First-principles data

- coherent, periodic (111) multilayer of perovskite-phase SrTiO3 and CaZrO3, alternating 2 and 2 cation planes, zero stress: r2SCAN+rVV10 (remark: not checked against measurements) E_form from 0.5 perovskite-type SrTiO3 and 0.5 perovskite-type CaZrO3 133.0 meV per formula unit